Formula	Symmetry	observed	Theory	Result
GaNi5Sb	P4/mmm, #123	-	r²SCAN	density 8.89 g/cm³; energy above competing phases 47 meV/atom; cohesive energy 4.28 eV/atom; states at Fermi level 0.34 per eV per atom
NiPY	P-6m2, #187	-	r²SCAN	density 5.85 g/cm³; energy above competing phases -56 meV/atom; cohesive energy 5.39 eV/atom; states at Fermi level 0.46 per eV per atom
ordered Zr0.75Ti0.25O2	Fmm2, #42	-	r²SCAN	density 5.62 g/cm³; cohesive energy 7.32 eV/atom
K2LiO12Sb3W	P312, #149	-	r²SCAN	density 4.67 g/cm³; energy above competing phases 48 meV/atom; cohesive energy 4.68 eV/atom
B2PrRh3	P6/mmm, #191	-	r2SCAN+rVV10	density 9.71 g/cm³; energy above competing phases 8 meV/atom; states at Fermi level 0.51 per eV per atom
CsF4GeRb	Pnma, #62	-	r2SCAN+rVV10	density 4.22 g/cm³; energy above competing phases 81 meV/atom; cohesive energy 4.05 eV/atom
GeKO5Ta	C2/c, #15	-	r²SCAN	density 5.64 g/cm³; cohesive energy 5.86 eV/atom
cubic antiperovskite HNa3Se	-	-	r2SCAN+rVV10	density 2.76 g/cm³; energy above competing phases 15 meV/atom; cohesive energy 2.54 eV/atom
F6SiSr	R-3, #148	-	r²SCAN	density 3.48 g/cm³; energy above competing phases 31 meV/atom; cohesive energy 5.25 eV/atom
Br2ClO6Sc	C2, #5	-	r²SCAN	density 3.10 g/cm³; cohesive energy 3.17 eV/atom
TiSnO4	Pnc2	-	r²SCAN	density 5.75 g/cm³; cohesive energy 5.79 eV/atom
BiHgKSe3	Cmcm, #63	-	r2SCAN+rVV10	density 6.60 g/cm³; energy above competing phases 42 meV/atom; cohesive energy 2.71 eV/atom
Li2TaH5	R-3m	-	r²SCAN	density 5.18 g/cm³; energy above competing phases 36 meV/atom; cohesive energy 3.14 eV/atom; states at Fermi level 0.12 per eV per atom
OSn	C2/c, #15	OSn (tetragonal, P4/nmm): density = 6.45 g/cm³ (298 K)	optB86b-vdW	density 5.28 g/cm³; energy above competing phases 48 meV/atom
ordered NaCd0.5Zn0.5F3	R3, #146	-	DFT-LDA	density 4.52 g/cm³
AuITe	P2_1/c, #14	-	r2SCAN+rVV10	density 7.38 g/cm³; energy above competing phases 47 meV/atom; cohesive energy 2.67 eV/atom